{"formula": "NH2⁻ formation from Bi(NH2)2 by gas-phase DEA with loss of neutral Bi(NH2)", "xc": "B2GP-PLYP-D3(BJ)//ωB97X-D3(BJ)", "remark": "not checked against measurements", "thermodynamic threshold energy at 0 K [eV]": 1.30}
{"formula": "gaseous SiCl2Br", "case": "name: bromodichlorosilyl radical", "xc": "ωB97M-V//ωB97X-D3(BJ)", "adiabatic ionisation potential (AIP) [eV]": 7.67}
{"formula": "Al3 Nb1", "sg": "No. 139", "case": "Cu replacing Al, 4d Wyckoff site of Al, TiAl3 structure type, Pearson symbol tI8", "xc": "LAK + defect scattering theory", "remark": "not checked against measurements; only the initial slope, as a whole at.% may add far less", "Δρ0,avg/c in the dilute limit [μΩ cm per at.%]": 89.2}
{"formula": "In-Zn-O in the amorphous phase (In:Zn at. ratio 2:1)", "case": "Zn atom (neighbours O at 1.86, 1.99, 2.00 and 2.03 Å; H at 1.80 Å; nearest metal Zn at 3.00 Å; 1.8 Å from the defect) at an O vacancy holding two H (charge +1; as two H on metals; the missing O was bonded to 3 In and 1 Zn; nearest metals In at 2.2 Å, In at 2.2 Å, In at 2.5 Å, Zn at 2.6 Å and In at 3.3 Å)", "xc": "LAK on r2SCAN geometries", "remark": "a learned potential made the glass; the structure isn't a minimum in HSE06; the isotropic part lacks core polarization; this form is never the stable one in HSE06", "⁶⁷Zn Fermi contact coupling constant [MHz]": -63.1, "⁶⁷Zn hyperfine tensor eigenvalue closest to zero [MHz]": -50.5, "⁶⁷Zn hyperfine principal value (intermediate in magnitude) [MHz]": -53.0, "largest-magnitude principal component of the zinc-67 hyperfine interaction [MHz]": -85.7}
{"formula": "gas-phase reaction SiMe4 → SiMe3 + Me", "xc": "a collision-limit estimate on ωB97M(2)//PBE0-D3(BJ)", "remark": "not checked against measurements", "upper limit of log10 k∞ (k∞ in s⁻¹) at 200 °C": -24.2, "upper limit of log10 k∞ (k∞ in s⁻¹) at 300 °C": -16.7, "upper limit of log10 k∞ (k∞ in s⁻¹) at 400 °C": -11.4}
{"formula": "the product complex of the gas-phase ligand exchange Cu(acac)2 + AlCl3 → Cu(acac)Cl + Al(acac)Cl2", "case": "doublet; acac: acetylacetonate", "xc": "ωB97X-D3(BJ)", "Nα − Nβ on the first reactant fragment": 0.79}
{"formula": "polar o-phase (Pca21) ZrO2 (001) film with 8 layers of metal ions and vacuum on both sides", "case": "Ps along c, 1 × (OH⁻ on the + face, H⁺ on the − face) adsorbed per cell of area 27 Å²", "xc": "r2SCAN+rVV10", "remark": "not checked against measurements; sensitive to the arrangement of H", "E_vac(P+ face) − E_vac(P− face) [eV]": 0.11}
{"formula": "dissociation of adsorbed Mo(cyclo[CCHCHCHCH])(CH2CHCH2)(CO)2 into Mo(CH2CHCH2)(CO)2* and cyclo[CCHCHCHCH]* on Mo(111)", "xc": "rev-vdW-DF2", "remark": "the saddle has no imaginary mode on a rigid slab; the barrier may be far too high, as the path may not begin at the reactant's lowest pose", "dTS(Mo-C), breaking bond [Å]": 2.54, "Bader charge on the adsorbate in the transition state (net) [e]": -2.73, "change in forward activation energy on including zero-point energy [eV]": -0.02}